Within PET-MAD-S 1.6 (machine-learned potential), a neutral P vacancy (next to 1 Cu and 3 Si) in CuSi2P3 [P3m1] (24-atom cell, from the pure elements) is found to have a formation enthalpy of 1.19 eV.
A 2D sheet of orthorhombic PdS2 [Pbca] (2 layers) was studied in rVV10, where its E_vac − E_VBM equals 5.36 eV.
Within r2SCAN+rVV10, Ta substituting for Mo in a sheet of MoO3 (25% Ta) is found to have a calculated max. energy gap near EF of 0.894 eV and a calculated highest occupied to lowest unoccupied eigenvalue gap of 0.856 eV.
A neutral Te vacancy defect (next to 3 Sb and 3 Sn) in SnBiSbTe4 [R3m] (28-atom cell) was studied in rev-vdW-DF2, where its average nearest-neighbor outward relaxation at the defect site equals -0.134 Å and its largest displacement magnitude among host-lattice atoms equals 0.235 Å.
Within rev-vdW-DF2, WMoSe2Te2 [P3m1] is found to have a unit-cell edge length a of 3.416 Å and a unit-cell parameter c of 27.13 Å.
Within DFT (PBEsol), substitutional Al on the Zn site (site 1 of 2) in MgCdZn2S4 [R3m] (1 in 8) (remark: doubtful) is found to have a substitution energy of 0.67 eV.
Cd4ZnHgTe6 [Pm] was studied in DFT-LDA (remark: doubtful: it includes the strain energy of another functional's geometry), where its formation energy per atom equals -0.30 eV atom⁻¹.
A neutral Zr vacancy (site 1 of 2) in HfZr3O8 [P-4m2] (48-atom cell) was studied in DFT (PBE), where its total magnetization of the cell equals 4 Bohr magnetons and its largest local magnetic moment (spin contribution) equals 0.740 Bohr magnetons.
Cd6SeSTe4 [Cm] was studied in DFT (PBE), where its alloy formation enthalpy from the Cm parent compounds Cd3STe2 and Cd3SeTe2 equals 0.132 meV atom⁻¹.
Within PET-OMat-S (machine-learned potential), the (11-20) surface of PbCdTe2 [R-3m] (6.6 Å film) is found to have an E_surf of 0.30 J/m^2.
Within SevenNet-0 (machine-learned potential), a neutral Zr vacancy defect in HfZrO4 [P-4m2] (24-atom cell, from the pure elements) is found to have a formation enthalpy of 15.32 eV.
A 2D sheet of VHfS4 [P2/m] (1 layer) was studied in DFT (PBE), where its total magnetic moment per atom equals 0.17 μB/atom.
Within RPBE, the (0 0 1) face of rutile VO2 (7.1 Å film) is found to have a density of states within about 0.2 eV of the Fermi energy of 0.439 states/eV per atom, a spin polarization P close to the Fermi level of 98.16 % and a largest local magnetic moment (spin contribution) of 1.036 Bohr magnetons.
Hf2ZrSe4Te2 [C2/m] was studied in vdW-DF-cx (remark: doubtful: it includes the strain energy of another functional's geometry), where its formation energy per atom equals -1.21 eV atom⁻¹.
Within DFT (PBEsol), a neutral Cu-on-Se antisite defect in Zr2CuSe4 [I41/amd] (28-atom cell) is found to have a largest displacement magnitude among host-lattice atoms of 0.090 Å.
The (11-20) face of HfTaO4 [R-3m] (5.3 Å film) was studied in SevenNet-l3i5 (machine-learned potential), where its E_surf equals 1.25 J/m^2.